Computed values

[DFT (r2SCAN)] sigma-9 (114)[11̄0] symmetric tilt grain boundary in bcc Mo containing Ta, most stable site, one solute atom per 0.84 nm²: closest Ta-Mo separation at the solute atom = 2.72 Å, Q_Bader(Ta solute) = 0.84 e, Ta solute Voronoi volume = 19.7 Å3